crystal & symmetry & theory & remark & net magnetic moment [μB per atom] \\
\hline
monoclinic Al$_{2}$BaCdF$_{2}$Ge$_{2}$Mg$_{2}$O$_{10}$ & C2 & HSE06 hybrid DFT & - & 0.0 \\
MnPdTeO6 & P-31c & HSE06 hybrid DFT & - & 0.0 \\
TiRu4Ga5 & Cmmm & r2SCAN meta-GGA & - & 0.0 \\
Bi7As9O24 & P1 & r2SCANh & - & 0.0 \\
orthorhombic C$_{2}$OSr$_{2}$ & Pnma & r2SCAN meta-GGA & - & 0.0 \\
rhombohedral AsLa$_{3}$Te$_{3}$ & R3c & r2SCAN+rVV10 & - & 0.0 \\
hexagonal Ca$_{2}$Pd & P-62m & r2SCAN meta-GGA & - & 0.0 \\
rhombohedral CGeTh$_{2}$ & R-3m & r2SCAN+rVV10 & - & 0.0 \\
tetragonal SbY$_{3}$ & P4$_{2}$/n & GGA-PBEsol & - & 0.0 \\
monoclinic SbSe$_{2}$ & C2/m & r2SCAN+D4 & - & 0.0 \\
cubic CeO$_{6}$Ra$_{2}$Ru & Fm-3m & r2SCAN meta-GGA & - & 0.0 \\
trigonal Ba$_{35}$HgO$_{36}$ & P3m1 & r2SCAN meta-GGA & - & 0.0 \\
NiCd2 & I4/mcm & GGA-PBEsol & - & 0.0 \\
TiSnO3 & P42/n & r2SCAN+U & - & 0.0 \\
ZrPd3 & Pm-3m & GGA-PBEsol & - & 0.0 \\
monoclinic AgGa$_{7}$Gd$_{8}$O$_{24}$ & P2$_{1}$/m & r2SCAN meta-GGA & the magnetic order is undecided & 0.0 \\
Ag3TaTe4 & P-43m & r2SCAN meta-GGA & - & 0.0 \\
triclinic InMg$_{11}$S$_{8}$Se$_{4}$ & P1 & r2SCANh & - & 0.0 \\
Cs7Sr4Ta6O20 & I4/mmm & r2SCAN+rVV10 & the magnetic order is undecided & 0.0 \\
PtAu2 & P-3m1 & r2SCAN+D4 & - & 0.0 \\
tetragonal HfPt$_{5}$Sn$_{2}$ & I4/mmm & r2SCAN meta-GGA & - & 0.0 \\
orthorhombic GeMoSc & Pnma & r2SCAN meta-GGA & - & 0.0 \\
triclinic B$_{2}$LaLuO$_{6}$ & P-1 & r2SCAN meta-GGA & - & 0.0 \\
Tl2Ba2Te3 & I213 & r2SCAN+rVV10 & - & 0.0 \\